{"formula": "NiLuSi₂", "sg": "Cmcm", "xc": "G₀W₀@r2SCAN", "G0W0 quasiparticle lifetime of electrons 2 eV above the Fermi level [fs]": 15.5, "single-shot GW inelastic MFP of excited electrons at 2 eV [nm]": 8.1, "single-shot GW inelastic MFP of excited electrons at 5 eV [nm]": 1.5, "hot-hole lifetime at 2 eV (G0W0) [fs]": 9.4, "inelastic mean free path (IMFP) of 2 eV holes from G₀W₀ [nm]": 2.59}
{"formula": "NaSbTeO6", "sg": "P-31c", "case": "(0001) surface", "xc": "r²SCAN", "surface formation energy [J/m²]": 0.35}
{"formula": "AlInLi₂Te₄", "sg": "I4̄", "xc": "HSE06+D3", "average volume per atom [A^3/atom]": 29.4}
{"formula": "IrLa₅Se₄", "sg": "I4/mmm", "xc": "r2SCAN+rVV10", "average volume per atom [A^3/atom]": 27.9}